{"compound": "diamond (C)", "system": "Al substitutional neighboring an Al substitutional, charge +1, spin 1/2, about Cs symmetry, nucleus: C with 4 C at 1.53 to 1.56 Å, 2.4 Å from the atom with the most spin", "method": "DD-PBE0 on HSE06 geometries", "isotropic ¹³C hyperfine coupling constant [MHz]": 14.4, "dipolar part of the ¹³C hyperfine interaction, (A∥ − A_iso)/2 [MHz]": 4.48, "net unpaired spin inside the atomic Voronoi polyhedron [electrons]": 0.031}
{"compound": "4H-SiC", "space_group": "P6₃mc, #186", "system": "vanadium substituting for Si neighboring a C monovacancy, 4H polytype, charge +2, spin 1/2, on the hexagonal site of C and the quasi-cubic site of Si, about Cs symmetry, nucleus: C with 3 Si at 1.88 to 1.90 Å and 1 V at 1.93 Å, 1.93 Å from the atom with the most spin, mean of 2 alike", "method": "PBEsol on HSE06 geometries", "isotropic ¹³C hyperfine coupling constant [MHz]": -10.6, "dipolar part of the ¹³C hyperfine interaction, (A∥ − A_iso)/2 [MHz]": -1.13, "net unpaired spin inside the atomic Voronoi polyhedron [electrons]": -0.017}